First-principles data

Ag2Zn3Al in C2/m
functional: r2SCAN
density of states at the Fermi energy: 0.28 per eV per atom

orthorhombic Co6MgGe6 in Immm, #71
functional: r2SCAN
Fermi-level DOS projected onto Co 3d orbitals (per eV per Co atom): 0.44
Fermi-level DOS projected onto Ge 4s orbitals (per eV per Ge atom): 0.014
Fermi-level DOS projected onto Ge 4p orbitals (per eV per Ge atom): 0.14

tetragonal Pt12CrHf3 in P4/mmm, #123
functional: r2SCAN
bare plasma frequency ω_pl: 3.10 eV
rms band velocity at the Fermi level: 3.32 ×10⁵ m/s
product of resistivity and mean free path: 20.7 ×10⁻¹⁶ Ω m²
min. plasma freq.: 2.47 eV
maximum plasma frequency: 3.37 eV
ρ × λ (best axis): 17.2 ×10⁻¹⁶ Ω m²

trigonal Gd2GeCl2 in P-3m1, #164
functional: r2SCAN+rVV10
average Bader charge of Gd: 1.74 e
average Bader charge of Ge: -1.91 e
average Bader charge of Cl: -0.78 e

rhombohedral Ga3Cu4 in R-3, #148
functional: r2SCAN
average Bader volume of Cu: 12.6 Å^3
average Bader volume of Ga: 13.6 Å^3

rhombohedral W2MnLa2Ra2O12 in R-3m, #166
functional: HSE06
maximum absolute local magnetic moment on Mn (atomic-sphere integration): 4.13 μB

monoclinic calcium superoxide (Ca(O2)2) in P2/m, #10
functional: r2SCAN+rVV10
2p-projected electron count per O site in the occupied bands: 4.2
O 2p-band center vs. VBM (occupied states): -4.55 eV

CaZnSnF6 in P312
functional: r2SCAN
3d-projected electron count per Zn site in the occupied bands: 10
Zn 3d-band center vs. VBM (occupied states): -4.47 eV
5s-projected electron count per Sn site in the occupied bands: 1.9
Sn 5s-band center vs. VBM (occupied states): -3.24 eV
5p-projected electron count per Sn site in the occupied bands: 0.6
Sn 5p-band center vs. VBM (occupied states): -4.62 eV